Calculated properties

1. Ti-Nb-Ru compound Ti4NbRu (C2/m, No. 12): r²SCAN resistivity times mean free path along worst axis 18.1 ×10⁻¹⁶ Ω m², spin polarisation of current 0.0 %
2. YRuGa4 (Pmma): r²SCAN resistivity times mean free path along worst axis 25.9 ×10⁻¹⁶ Ω m²
3. SrY2Sn2 (P4/mbm): r²SCAN resistivity times mean free path along worst axis 57.5 ×10⁻¹⁶ Ω m²
4. Ag-Au-Zn compound Ag5Au2Zn (Pbam, No. 55): r²SCAN resistivity times mean free path along worst axis 11.6 ×10⁻¹⁶ Ω m²
5. Y5Ir2Pb (I4/mcm): r²SCAN resistivity times mean free path along worst axis 28.2 ×10⁻¹⁶ Ω m², spin polarisation of current -18 %
6. Y-Rh-Pd compound Y4RhPd3 (Pmm2, No. 25): r²SCAN resistivity times mean free path along worst axis 30.8 ×10⁻¹⁶ Ω m²
7. Ti5In2Si2 (titanium indium silicide) (Cmce, No. 64): r²SCAN resistivity times mean free path along worst axis 41.9 ×10⁻¹⁶ Ω m²
8. Ca4In2O (I41/amd): r²SCAN resistivity times mean free path along worst axis 206 ×10⁻¹⁶ Ω m²
9. Ca-Pd-Al compound Ca3Pd4Al7 (C2/m, No. 12): r²SCAN resistivity times mean free path along worst axis 37.1 ×10⁻¹⁶ Ω m²
10. Mg-Au-Zn compound MgAu4Zn5 (C2/m, No. 12): r²SCAN resistivity times mean free path along worst axis 12.2 ×10⁻¹⁶ Ω m²
11. Er-Ni-In compound Er2Ni2In (Cmmm, No. 65): r²SCAN resistivity times mean free path along worst axis 30.7 ×10⁻¹⁶ Ω m²
12. Ag-Au-Ga compound Ag6Au5Ga (Immm, No. 71): r²SCAN resistivity times mean free path along worst axis 12.5 ×10⁻¹⁶ Ω m²
13. NbGaGe (niobium gallium germanide) (Cmcm, No. 63): r²SCAN resistivity times mean free path along worst axis 38.6 ×10⁻¹⁶ Ω m²
14. Sc-Zr-Cu compound Sc4ZrCu (P4/mmm, No. 123): r²SCAN resistivity times mean free path along worst axis 25.5 ×10⁻¹⁶ Ω m²
15. Ca-Pt-Ag compound Ca4Pt3Ag (Pmm2, No. 25): r²SCAN resistivity times mean free path along worst axis 39.2 ×10⁻¹⁶ Ω m²
16. Y-Pd-Zn compound YPd6Zn (P4/mmm, No. 123): r²SCAN resistivity times mean free path along worst axis 12.2 ×10⁻¹⁶ Ω m²
17. Y-Ni-Pt compound YNiPt (Imma, No. 74): r²SCAN resistivity times mean free path along worst axis 20.1 ×10⁻¹⁶ Ω m²
18. NbV3Mn4 (Pmmm): r²SCAN resistivity times mean free path along worst axis 13.0 ×10⁻¹⁶ Ω m², spin polarisation of current 18 %
19. La-Ru-Pd compound La4RuPd2 (C2/m, No. 12): r²SCAN resistivity times mean free path along worst axis 24.3 ×10⁻¹⁶ Ω m²
20. Mg-Pd-In compound MgPd6In8 (R-3, No. 148): r²SCAN resistivity times mean free path along worst axis 18.4 ×10⁻¹⁶ Ω m²
21. CaEu2ReO6 (P21/c): r²SCAN resistivity times mean free path along worst axis 186 ×10⁻¹⁶ Ω m², spin polarisation of current 100 %
22. RhAsO4 (Cmmm, No. 65): r²SCAN resistivity times mean free path along worst axis 144 ×10⁻¹⁶ Ω m²
23. TiNb2Rh3 (Cmmm): r²SCAN resistivity times mean free path along worst axis 23.8 ×10⁻¹⁶ Ω m²
24. HfTi5Ru4 (P4/mmm): r²SCAN resistivity times mean free path along worst axis 34.8 ×10⁻¹⁶ Ω m²